MnRu5Al4 (P4/mmm), (110) surface, 4.2 Å film by r²SCAN (remark: doubtful: it includes the strain energy of another functional's geometry) → E$_{surf}$ 2.5 J/m²
D019 MoCo$_3$, Ta-on-Co substitution, 1 in 18 by PET-OMat-S (machine-learned potential) → energy of substitution 1.0 eV
ScSbO$_4$ (P2$_1$/c), neutral vacancy on the Sb sublattice, 24-atom cell by HSE06 → average outward relaxation of the first-neighbor shell around the defect 0.101 Å, max. displacement of host atoms 0.454 Å
ZrW2O8 (Pmn21) by HSE06 → calculated widest band gap in the vicinity of the Fermi level 5.019 eV, calculated gap between the highest occupied and lowest unoccupied levels 5.019 eV [experiment: ZrW2O8 (P213): band gap 4.0 eV (powder)]
Hg$_7$BiO$_8$ (P1), middle pair by PET-MAD-S 1.6+D3(BJ) (machine-learned potential) → defect–defect interaction energy (negative if attractive) 0.156 eV
stannite-type Cu$_2$ZnGeSe$_4$, Sn-on-Se substitution, 1 in 16 by HSE06 → calculated gap between the highest occupied and lowest unoccupied levels 0.000 eV
Pt$_3$Ni$_4$Al$_7$ (P4/mmm) by HSE06 → B$_0$ 181 GPa
Fe4CoPd2Ni (I4/mmm) by HSE06 (remark: doubtful: the run may have ended in a false, metastable or unconverged electronic or spin state) → mean density of states in a window of roughly ±0.4 eV centred on E$_F$ 0.426 states/eV per atom, spin polarization ratio near the Fermi energy -56.87 %
MgCu$_2$Se$_2$ (R$\bar{3}$m), (11$\bar{2}$0) surface, 11.7 Å film by PBEsol → E$_{surf}$ 0.5 J/m²
Nb$_6$Ag$_3$Hg (Amm2) by HISS → mean density of states in a window of roughly ±0.4 eV centred on E$_F$ 0.422 states/eV per atom, mixing energy relative to Nb$_3$Ag$_2$ and Nb$_3$Hg$_2$ in the I4/mmm structure -25.38 meV/atom
Hf$_2$Ge$_3$SiN$_8$ (Cm), Sb-on-Ge substitution (3-fold site), 1 in 6 by r²SCAN → cell length a 10.30 Å, lattice constant b 5.988 Å, length of lattice vector c 6.120 Å, ⟨d⟩ from the doped site to its 3 NNs 2.036 Å, relative change in volume per atom 3.181 %
scheelite-type SrMoO$_4$ (I4$_1$/a) by r²SCAN → m$_e$* 2.48 m₀
Mn$_2$AgSnSe$_4$ (I$\bar{4}$2m), neutral vacancy on the Mn sublattice, 32-atom cell by r²SCAN → mean density of states in a window of roughly ±0.4 eV centred on E$_F$ 0.277 states/eV per atom, spin polarization ratio near the Fermi energy -20.16 %, net spin magnetization integrated over the cell 3.256 Bohr magnetons, maximum local spin moment 4.286 Bohr magnetons
Sr$_2$Ca$_2$Si$_3$GeN$_4$ (Pm) by PET-OMat-S (machine-learned potential) → B$_0$ 71 GPa
TiSn$_3$S$_6$Se$_2$ (P3m1), neutral Li at an interstitial site, 36-atom cell, from the pure elements by LDA (remark: doubtful: it includes the strain energy of another functional's geometry) → E$_{form}$ -2.2 eV
Ni$_2$AgAl$_3$ (P4/mmm), neutral N at an interstitial site, 24-atom cell, from the pure elements by LDA (remark: doubtful: it includes the strain energy of another functional's geometry) → E$_{form}$ 0.4 eV
Y$_2$FePt$_3$Si$_4$ (C222), Ga-on-Si substitution (site 1 of 3), 1 in 12 by PBEsol (remark: doubtful: the average over energy may be far from the value at the Fermi level itself, and can even change the other way) → mean density of states in a window of roughly ±0.4 eV centred on E$_F$ 0.451 states/eV per atom
Sc$_4$C$_2$F$_3$ (P$\bar{3}$m1) by LDA → mean density of states in a window of roughly ±0.2 eV centred on E$_F$ 0.332 states/eV per atom
SrPdMnGe$_2$ (I$\bar{4}$m2), (100) surface, 4.3 Å film by HSE06 → mean density of states in a window of roughly ±0.2 eV centred on E$_F$ 0.385 states/eV per atom, spin polarization ratio near the Fermi energy 5.85 %, maximum local spin moment 4.211 Bohr magnetons
Sr2ScRuO6 (R-3), neutral Sr vacancy, 30-atom cell by r²SCAN (remark: not the ground state) → average outward relaxation of the first-neighbor shell around the defect 0.037 Å, max. displacement of host atoms 0.128 Å
Ruddlesden-Popper Sr$_3$Mn$_2$O$_7$, neutral vacancy on the O sublattice (site 3 of 3), 48-atom cell by HSE06 (remark: not the ground state) → calculated widest band gap in the vicinity of the Fermi level 0.308 eV, calculated gap between the highest occupied and lowest unoccupied levels 0.000 eV, net spin magnetization integrated over the cell 26 Bohr magnetons, maximum local spin moment 3.323 Bohr magnetons
RhAuCuZn (F$\bar{4}$3m) by PET-OMAD-S (machine-learned potential) → B$_0$ 175 GPa
trigonal Na$_3$InCl$_6$, S-on-Cl substitution, 1 in 24 by PET-OMat-S (machine-learned potential) → energy of substitution 3.0 eV
Ta$_4$VN$_5$ (P$\bar{6}$m2), neutral vacancy on the vanadium sublattice, 40-atom cell, from the pure elements by PBEsol → E$_{form}$ 4.2 eV